Computed values

Q: What does r2SCAN+rVV10 give for PbTa$_{3}$S$_{6}$ (No. 193)?
A: The current spin polarization P (majority minus minority) is 0.00 %, the √⟨v_F²⟩ is 4.11 10⁵ m/s, the smallest principal plasma frequency is 0.62 eV, the ρλ is 38.0 10⁻¹⁶ Ω m², the resistivity × electron MFP, best axis is 26.0 10⁻¹⁶ Ω m² and the worst-axis ρλ product is 508.0 10⁻¹⁶ Ω m².

Q: What does r2SCAN give for ZrNb$_{2}$W (No. 225)?
A: The current spin polarization P (majority minus minority) is 0.00 %, the smallest principal plasma frequency is 7.70 eV, the free-carrier plasma frequency along the direction where it is highest is 7.70 eV, the ρλ is 4.9 10⁻¹⁶ Ω m², the resistivity × electron MFP, best axis is 4.9 10⁻¹⁶ Ω m² and the worst-axis ρλ product is 4.9 10⁻¹⁶ Ω m².

Task: estimate the r2SCAN result for MoRe$_{3}$ (No. 225).
Answer: current spin polarization P (majority minus minority) 0.00 %, smallest principal plasma frequency 10.10 eV, free-carrier plasma frequency along the direction where it is highest 10.10 eV, ρλ 4.2 10⁻¹⁶ Ω m², resistivity × electron MFP, best axis 4.2 10⁻¹⁶ Ω m² and worst-axis ρλ product 4.2 10⁻¹⁶ Ω m²

Task: estimate the r2SCAN+rVV10 result for TiTe$_{3}$ (No. 11).
Answer: current spin polarization P (majority minus minority) 0.00 %, √⟨v_F²⟩ 6.50 10⁵ m/s, smallest principal plasma frequency 0.80 eV, ρλ 27.5 10⁻¹⁶ Ω m², resistivity × electron MFP, best axis 13.2 10⁻¹⁶ Ω m² and worst-axis ρλ product 298.7 10⁻¹⁶ Ω m²

Q: What does r2SCAN give for CaAgGe$_{2}$ (No. 62)?
A: The current spin polarization P (majority minus minority) is 0.00 %, the smallest principal plasma frequency is 2.03 eV, the free-carrier plasma frequency along the direction where it is highest is 4.43 eV, the ρλ is 28.4 10⁻¹⁶ Ω m², the resistivity × electron MFP, best axis is 16.8 10⁻¹⁶ Ω m² and the worst-axis ρλ product is 61.1 10⁻¹⁶ Ω m².

Task: estimate the r2SCAN result for Ti$_{3}$In$_{2}$ (No. 83).
Answer: current spin polarization P (majority minus minority) 0.00 %, smallest principal plasma frequency 1.49 eV, free-carrier plasma frequency along the direction where it is highest 1.67 eV, ρλ 42.7 10⁻¹⁶ Ω m², resistivity × electron MFP, best axis 31.7 10⁻¹⁶ Ω m² and worst-axis ρλ product 51.7 10⁻¹⁶ Ω m²

Q: What does r2SCAN give for LuBeGe (No. 187)?
A: The current spin polarization P (majority minus minority) is 0.00 %, the smallest principal plasma frequency is 4.95 eV, the free-carrier plasma frequency along the direction where it is highest is 5.00 eV, the ρλ is 14.2 10⁻¹⁶ Ω m², the resistivity × electron MFP, best axis is 14.1 10⁻¹⁶ Ω m² and the worst-axis ρλ product is 14.3 10⁻¹⁶ Ω m².

Q: What does r2SCAN give for Sc$_{2}$Si$_{3}$ (No. 43)?
A: The current spin polarization P (majority minus minority) is 0.00 %, the smallest principal plasma frequency is 2.45 eV, the free-carrier plasma frequency along the direction where it is highest is 3.23 eV, the ρλ is 25.3 10⁻¹⁶ Ω m², the resistivity × electron MFP, best axis is 21.8 10⁻¹⁶ Ω m² and the worst-axis ρλ product is 35.5 10⁻¹⁶ Ω m².

Q: What does r2SCAN+rVV10 give for Ge$_{2}$AsTe$_{4}$ (No. 12)?
A: The current spin polarization P (majority minus minority) is 0.00 %, the √⟨v_F²⟩ is 6.17 10⁵ m/s, the smallest principal plasma frequency is 2.94 eV, the ρλ is 28.3 10⁻¹⁶ Ω m², the resistivity × electron MFP, best axis is 23.6 10⁻¹⁶ Ω m² and the worst-axis ρλ product is 34.7 10⁻¹⁶ Ω m².

Task: estimate the r2SCAN result for Sr3Au (Cmcm).
Answer: current spin polarization P (majority minus minority) 0.00 %, smallest principal plasma frequency 2.48 eV, free-carrier plasma frequency along the direction where it is highest 3.28 eV, ρλ 22.5 10⁻¹⁶ Ω m², resistivity × electron MFP, best axis 18.9 10⁻¹⁶ Ω m² and worst-axis ρλ product 32.3 10⁻¹⁶ Ω m²

Task: estimate the r2SCAN result for TaV$_{3}$ (No. 225).
Answer: current spin polarization P (majority minus minority) 0.00 %, smallest principal plasma frequency 3.76 eV, free-carrier plasma frequency along the direction where it is highest 3.76 eV, ρλ 10.6 10⁻¹⁶ Ω m², resistivity × electron MFP, best axis 10.6 10⁻¹⁶ Ω m² and worst-axis ρλ product 10.6 10⁻¹⁶ Ω m²

Task: estimate the r2SCAN result for ScZrN (No. 187).
Answer: current spin polarization P (majority minus minority) 0.00 %, smallest principal plasma frequency 1.36 eV, free-carrier plasma frequency along the direction where it is highest 2.48 eV, ρλ 35.3 10⁻¹⁶ Ω m², resistivity × electron MFP, best axis 29.6 10⁻¹⁶ Ω m² and worst-axis ρλ product 57.7 10⁻¹⁶ Ω m²